DFT results

Ga₅Al₃P₅As₃ (space group P1), neutral F interstitial defect, 32-atom supercell, referenced to the pure elements / hybrid DFT (HSE06) (remark: doubtful: it includes the strain energy of another functional's geometry) / formation energy E_f -1.94 eV
InGaAlAs₃ (space group P3m1), neutral vacant Al site, 24-atom supercell, referenced to the pure elements / MACE-MPA-0 (machine-learned potential) / formation energy E_f 2.83 eV
GdFe2 (space group Fd-3m), neutral C interstitial, 24-atom cell, Fe-rich / PET-OMat-S (machine-learned potential) / formation energy E_f -0.74 eV
Y2Ir3Rh (space group R-3m), neutral Ir vacancy, 24-atom cell, from the pure elements / hybrid DFT (HSE06) (remark: doubtful: it includes the strain energy of another functional's geometry) / formation energy E_f 2.55 eV
ordered La₄Ge₂.₅Sn₀.₅ (space group I4̄), neutral vacant La site (3-fold site), 28-atom supercell, referenced to the pure elements / SevenNet-0 (machine-learned potential) / formation energy E_f 2.09 eV
Ca2PtNi3 (space group R-3m), neutral N interstitial, 24-atom cell, from the pure elements / hybrid DFT (HSE06) (remark: doubtful: it includes the strain energy of another functional's geometry) / formation energy E_f -0.52 eV
La₂ScAlO₆ (space group R3), neutral O self-interstitial, 30-atom supercell, referenced to the pure elements / MACE-MPA-0 (machine-learned potential) / formation energy E_f 0.15 eV
La₂Pd₂Bi (space group P4/mbm), neutral Bi antisite on the Pd site, 30-atom supercell, referenced to the pure elements / r2SCAN+SOC (remark: doubtful: it includes the strain energy of another functional's geometry) / formation energy E_f 0.53 eV
BaRhBiO₆ (space group P312), neutral O self-interstitial, 27-atom supercell, referenced to the pure elements / hybrid DFT (HSE06) (remark: doubtful: it includes the strain energy of another functional's geometry) / formation energy E_f 0.72 eV
VNbCSn (space group P6̄m2), neutral vacant Nb site, 32-atom supercell, referenced to the pure elements / TM (remark: doubtful: it includes the strain energy of another functional's geometry) / formation energy E_f 3.32 eV
PtAgBi₂O₆ (space group R3), neutral N interstitial defect, 30-atom supercell, referenced to the pure elements / DFT-PBEsol / formation energy E_f 1.94 eV
SrIr₄Zn₈ (space group C2/m), neutral N interstitial defect, 26-atom supercell, referenced to the pure elements / DFT (r2SCAN) / formation energy E_f 1.35 eV
Ca4GaSb (space group P4/mmm), neutral Ga-on-Sb antisite, 24-atom cell, from the pure elements / PBEsol+D3(BJ) (remark: doubtful: it includes the strain energy of another functional's geometry) / formation energy E_f 2.28 eV
Li₂MnSnSe₄ (space group I4̄), neutral vacant Se site, 32-atom supercell, referenced to the pure elements / DFT (r2SCAN) / formation energy E_f 2.11 eV
CrCo2Zn2 (space group I4/mmm), neutral Cr vacancy, 25-atom cell, from the pure elements / hybrid DFT (HSE06) (remark: doubtful: it includes the strain energy of another functional's geometry) / formation energy E_f 1.14 eV
ordered Ge₀.₅Si₀.₅O₂ (space group P4̄2₁m), neutral O self-interstitial, 24-atom supercell, referenced to the pure elements / DFT (r2SCAN) / formation energy E_f 4.59 eV
Ti₂Pt (space group I4/mmm), neutral O interstitial defect, 27-atom supercell, referenced to the pure elements / DFT-PBEsol / formation energy E_f -4.18 eV
InGaAl₂N₄ (space group Pm), neutral vacant N site (site 3 of 8), 32-atom supercell, referenced to the pure elements / MACE-MPA-0 (machine-learned potential) / formation energy E_f 3.90 eV
La₂Pt₃IrSn₄ (space group C222), neutral vacant La site, 30-atom supercell, referenced to the pure elements / MACE-MPA-0 (machine-learned potential) / formation energy E_f 3.83 eV
K₂Na₃AuO₄ (space group C2/m), neutral K self-interstitial, 30-atom supercell, referenced to the pure elements / PBEsol+D3(BJ) (remark: doubtful: it includes the strain energy of another functional's geometry) / formation energy E_f 1.07 eV
HfFe₆Zn₆ (space group C2/m), neutral vacant Fe site (site 2 of 2), 26-atom supercell, referenced to the pure elements / MACE-MPA-0 (machine-learned potential) / formation energy E_f 1.14 eV
Be2Zn3SSe4 (space group I-4m2), neutral Zn-on-S antisite, 50-atom cell, from the pure elements / r2SCAN+rVV10 / formation energy E_f 5.49 eV
Ga₃Al₃P₄As₂ (space group Cm), neutral Ga antisite on the As site (site 2 of 2), 36-atom supercell, referenced to the pure elements / TM (remark: doubtful: it includes the strain energy of another functional's geometry) / formation energy E_f 2.84 eV
Pd₃Al (space group P4/mbm), neutral Al antisite on the Pd site (12-fold site), 32-atom supercell, Pd-rich conditions / DFT-PBEsol / formation energy E_f 1.49 eV
TaMoCo₄ (space group C2/m), neutral Ta antisite on the Co site (site 3 of 3), 36-atom supercell, referenced to the pure elements / DFT-PBEsol (remark: doubtful: it relaxed to a cell whose proportions differ from the given one's by over 8%) / formation energy E_f 0.08 eV
TiIr₅ (space group Cmmm), neutral vacant Ir site (site 3 of 3), 36-atom supercell, Ir-rich conditions / DFT (r2SCAN) / formation energy E_f 2.49 eV
InGa2Al3P6 (space group P3m1), neutral Ga vacancy (site 2 of 2), 48-atom cell, from the pure elements / WC (remark: doubtful: it includes the strain energy of another functional's geometry) / formation energy E_f 4.24 eV
TaWRu₆ (space group P4/mmm), neutral W antisite on the Ru site (next to 8 Ru, 2 Ta and 2 W), 32-atom supercell, referenced to the pure elements / SG4 (remark: doubtful: it includes the strain energy of another functional's geometry) / formation energy E_f 0.57 eV
YSc₃Al₄N₈ (space group Cm), neutral vacant Sc site (site 2 of 3), 64-atom supercell, referenced to the pure elements / PET-MAD-S 1.6 (machine-learned potential) / formation energy E_f 8.35 eV
Hf₅Mo₅Ge₆ (space group P321), neutral vacant Mo site (14-fold site), 32-atom supercell, referenced to the pure elements / r2SCAN+SOC (remark: doubtful: it includes the strain energy of another functional's geometry) / formation energy E_f 0.58 eV
RhZn2Al6 (space group P31m), neutral Zn-on-Al antisite (13-fold site), 27-atom cell, from the pure elements / DFT-PBEsol / formation energy E_f 0.19 eV
Hf₃ZrSb₂As₂ (space group P3m1), neutral As self-interstitial, 32-atom supercell, referenced to the pure elements / DFT-PBEsol / formation energy E_f 2.71 eV